Computed values

Formula & Space group & System & Method & Result \\
\hline
AsRhS & P213 & (110)-oriented surface, t_film = 8.1 Å & PBEsol & electron affinity χ 4.51 eV \\
SbSc2Se & R-3m & (11-20)-oriented surface, t_film = 9.9 Å & EV93 & mean density of states in a window of roughly ±0.2 eV centred on E_F 0.502 states/eV per atom \\
MnPt & P4/mmm & - & PBEsol+DMFT & maximum dynamically screened moment of a d shell in the paramagnetic state 3.945 μB; maximum equal-time d-shell moment 4.048 μB \\
Al4CoIrNi2 & I4mm & (100)-oriented surface, t_film = 6.0 Å & PBEsol & mean density of states in a window of roughly ±0.2 eV centred on E_F 0.647 states/eV per atom \\
Ca2IrRh3 & R-3m & Ir-site Pt (Pt_Ir), site fraction 1/4 & mBEEF & mean density of states in a window of roughly ±0.4 eV centred on E_F 0.929 states/eV per atom \\
HfN8Nb5Ta2 & P1 & neutral N-site vacancy (V_N) (site 1 of 8), periodic cell with 32 atoms & r²SCAN & average outward relaxation of the first-neighbor shell around the defect -0.007 Å; maximum change in position of a host atom 0.042 Å \\
AsGa7P6 & R3m & Ga-site Zn (Zn_Ga) (site 6 of 7), site fraction 1/21 & r²SCAN+rVV10 & computed widest DOS gap near the Fermi level E_F 1.367 eV; computed E_gap (HOMO-LUMO) 0.000 eV \\
AlV3 & P4/mmm & vanadium-site Cr (Cr_V) (9-fold site), site fraction 1/24 & r²SCAN & lattice constant a 3.063 Å; c-axis lattice parameter 5.831 Å; mean dopant-site bond length (CN = 9) 2.583 Å; volumetric strain based on volume per atom -0.508 % \\